| compound | system | method | remark | result |
|---|---|---|---|---|
| polar orthorhombic (Pca21) ZrO2 with Ba on 9.38% of the cation sites and compensating vacancies on 4.69% of the O sites | stress-free, one quasi-random Zr29Ba3O61 cell | HSE06 | not checked against measurements; the polar phase is strongly distorted | ⟨ε∞⟩ 4.54 |
| SiO2/Si3N4 stack (structure 2) | N atom (bonded to 3 Si at 1.62 to 1.75 Å; 1.6 Å from the defect's centre; 6.2 Å into the amorphous Si3N4 from the interface) at a Si dangling bond (backed by three N) (charge +1; 6.4 Å into the amorphous Si3N4 from the interface) in a stack | r²SCAN ΔSCF on HSE06 geometries | atoms' shifts narrowly missed their lab check; one small model of the interface | core-level shift (CLS) of N 1s from its mean binding energy inside the pristine (defect-free) amorphous Si3N4 0.93 eV |
| bare Co(0001) substrate | ordered monolayer of the sulfonic acid C4H10O3S (R-SO3H → RSO3* + ½ H2, R = butyl), coverage 3.17 molecules nm⁻², 1 per surface cell | optB88-vdW on rev-vdW-DF2 geometries | not checked against measurements; noisy by about 0.05 eV | bare-substrate work function 5.23 eV |
| neutral Re atom interacting with a neutral Pb atom in vacuum | pair energy minus the sum of the isolated-atom energies, lowest state found | scalar-relativistic MP2 | not checked against measurements | interaction energy at a separation of 0.45 Å 8066.3 eV; interaction energy at a separation of 1 Å 358.6 eV; interaction energy at a separation of 1.1 Å 230.6 eV |
| reaction 5 TaF5(g) + 25/4 N2H4(g) → Ta5N6(s) + 13/4 N2(g) + 25 HF(g) | - | r²SCAN+rVV10//rev-vdW-DF2 | this method missed its lab check, putting depositions too far uphill | ΔE_elec of reaction 12.63 eV; Gibbs free energy of reaction at 200 °C and 1 bar partial pressure of each gas 1.08 eV; Gibbs free energy of reaction at 300 °C and 1 bar partial pressure of each gas -1.02 eV; Gibbs free energy of reaction at 400 °C and 1 bar partial pressure of each gas -3.16 eV |
| gaseous Ni(EtCp)H | name: (ethylcyclopentadienyl)hydridonickel | ωB97M-V//ωB97X-D3(BJ) | spin-contaminated | cation relaxation energy (E_relaxed − E_neutral geometry) -0.49 eV |
| gaseous TaMe3 | name: trimethyltantalum | ωB97M-V//ωB97X-D3(BJ) | a ground state's spin is unsure; spin-contaminated | S–T gap E_triplet − E_singlet (without ZPVE) 0.10 eV |
| the reaction Ru(acac)2(CO)2* → Ru(CH3C(O)CC(CH3)O)(acac)(CO)2* + H* on Al-terminated RuAl(100) | acac: acetylacetonate | optB88-vdW//rev-vdW-DF2 | this method puts whole depositions too far uphill; a bond is so stretched that an adsorbate may be little more than its pieces | ΔEr (each adsorbed species calculated separately) -0.88 eV |
| clean Si(001)-2×1, with its top layer of Ge | reaction Sb2(g) → Sb2* (adsorption of a growth species), 2.36 nm² cell | RPBE//r²SCAN+rVV10 | not checked against measurements | adsorption energy (negative values indicate binding) -2.34 eV |
| Hf0.5Zr0.5O2 (polar orthorhombic Pca2₁) doped with Ca on 3.12% of the cation sublattice and charge-balanced by vacancies on 1.56% of O sites | on a (001) polar-phase template at -2% epitaxial strain, in its own energetically favored orientation, one Zr16Hf15CaO63 quasirandom configuration | r²SCAN+rVV10 | - | effective coordination number of calcium 5.9; average bond distance of Ca to its bonded neighbors 2.296 angstrom; effective coordination number of hafnium 6.7; average bond distance of Hf to its bonded neighbors 2.126 angstrom; effective coordination number of zirconium 6.6; average bond distance of Zr to its bonded neighbors 2.140 angstrom |
| aqueous cleavage of the Si-N bond of SiF2-NH in the ring SiF2NH(SiH2NH)2 (a cluster model of silicon nitride) by water | alt. to lowest path found, associative mechanism, pure H₂O, 3 additional explicit H₂O | LC-ωPBE-D3(BJ)/SMD//B3LYP-D4 | this method missed its lab check; ωB97M-V's Si-N barriers are far below those from measured etch rates | largest free energy barrier at 25 °C measured from the reactants or any preceding minimum 54.5 kJ/mol |
| the reaction HCl* → Cl* + H* on Al-terminated θ-CuAl2(001) precovered with 5.5 Cl per nm² | 1.46 nm² cell | rev-vdW-DF2 | this method missed its lab check on clean surfaces' barriers; any barrier to entering the layer is left out | ETS relative to the gas-phase reactant 0.00 eV |